When the reaction Al(hfac)(CH3)* → Al(CH3)* + hfac* on Ru(0001) (hfac: hexafluoroacetylacetonate) is calculated with optB88-vdW//rev-vdW-DF2 (remark: the same calculation in rev-vdW-DF2 missed its lab check), the reaction barrier measured from the adsorbed reactant is 1.26 eV.

We ran optB88-vdW//rev-vdW-DF2 on the reaction Rh(acac)(CO)2* → Rh(acac)(CO)* + CO* on Rh(211) (acac: acetylacetonate) (remark: the same calculation in rev-vdW-DF2 missed its lab check) and found that its reaction barrier measured from the adsorbed reactant is 0.11 eV and its apparent activation energy relative to the gas-phase reactant is -3.97 eV.

When the reaction SiHOC(CH3)(CHC(CH3)(O))* → SiOC(CH3)(CHC(CH3)(O))* + H* on Mo(321) is calculated with rev-vdW-DF2 (remark: this method missed its lab check), the reaction barrier measured from the adsorbed reactant is 0.04 eV.

When bond scission in MoO(HCl)(NH)Cl* to give MoO(NH)Cl* and HCl* on a β-Mo2N(001) slab terminated by Mo and N atoms is calculated with RPBE//rev-vdW-DF2, the reaction barrier measured from the adsorbed reactant is 0.00 eV.

We ran optB88-vdW//rev-vdW-DF2 on the reaction CH2CHCHCH2* → CH2CHCHCH* + H* on Si-terminated tetragonal MoSi2(112) (remark: the same calculation in rev-vdW-DF2 missed its lab check) and found that its reaction barrier measured from the adsorbed reactant is 1.68 eV and its apparent activation energy relative to the gas-phase reactant is -0.59 eV.

We ran optB88-vdW//rev-vdW-DF2 on *CCCC(C)O → *CCCCC + *O on theta-CuAl2(001) (Al-terminated) (remark: the same calculation in rev-vdW-DF2 missed its lab check; the surface itself rearranges) and found that its reaction barrier measured from the adsorbed reactant is 0.60 eV.

We ran RPBE//rev-vdW-DF2 on the reaction CH2OH* → HCHO* + H* on Al-terminated Al3Ti(110) and found that its reaction barrier measured from the adsorbed reactant is 0.89 eV.

We ran rev-vdW-DF2 on CH3N* -> CH2N* + H* on PtSi(011) with Si termination, in the b < a < c setting (remark: this method missed its lab check; the surface itself rearranges) and found that its reaction barrier measured from the adsorbed reactant is 0.54 eV.

We ran r2SCAN+rVV10//rev-vdW-DF2 on CCHCH2CCCHCHC(ads) → CCH2CHC(ads) + CCHCHC(ads) on Ir(111) (remark: the same calculation in rev-vdW-DF2 missed its lab check) and found that its reaction barrier measured from the adsorbed reactant is 1.60 eV.

When cyclo[CH(SiCl3)CHCHCHCH]_ads → cyclo[CH(SiCl2)CHCHCHCH]_ads + Cl_ads at the Ni/Si-terminated NiSi(111) surface is calculated with rev-vdW-DF2 (remark: this method missed its lab check), the reaction barrier measured from the adsorbed reactant is 1.09 eV and the apparent activation energy relative to the gas-phase reactant is -0.85 eV.

When the dissociation of adsorbed CH3C(C)NCHC into adsorbed CH2C(C)NCHC and H on Ni(111) is calculated with r2SCAN+rVV10//rev-vdW-DF2 (remark: the same calculation in rev-vdW-DF2 missed its lab check), the reaction barrier measured from the adsorbed reactant is 1.39 eV.

When the reaction Al(C2H5)2(dmap)* → Al(C2H5)(dmap)* + C2H5* on Al/Ni-terminated NiAl(110) (dmap: 1-dimethylamino-2-propoxide) is calculated with rev-vdW-DF2 (remark: this method missed its lab check), the reaction barrier measured from the adsorbed reactant is 0.31 eV and the apparent activation energy relative to the gas-phase reactant is -1.40 eV.

We ran optB88-vdW//rev-vdW-DF2 on cyclo[CH(CH2CH3)CH2CH2CH2CH2]_ads → cyclo[C(CH2CH3)CH2CH2CH2CH2]_ads + H_ads at the Al/Co-terminated CoAl(110) surface (remark: the same calculation in rev-vdW-DF2 missed its lab check) and found that its reaction barrier measured from the adsorbed reactant is 1.08 eV and its apparent activation energy relative to the gas-phase reactant is 0.28 eV.

We ran r2SCAN+rVV10//rev-vdW-DF2 on the reaction Ni(CH2CHCH2)2* → Ni(CH2CHCH2)* + CH2CHCH2* on Si-terminated NiSi2(111) (remark: the same calculation in rev-vdW-DF2 missed its lab check) and found that its reaction barrier measured from the adsorbed reactant is 0.15 eV and its apparent activation energy relative to the gas-phase reactant is -3.03 eV.

When CHCC* → CH* + C2* on Co/Si-terminated CoSi(100) is calculated with RPBE//rev-vdW-DF2, the reaction barrier measured from the adsorbed reactant is 1.75 eV.

We ran RPBE//rev-vdW-DF2 on NHN_ad → NH_ad + N_ad on TiN(100) (mixed N and Ti termination) (remark: a much lower path may exist) and found that its reaction barrier measured from the adsorbed reactant is 1.92 eV.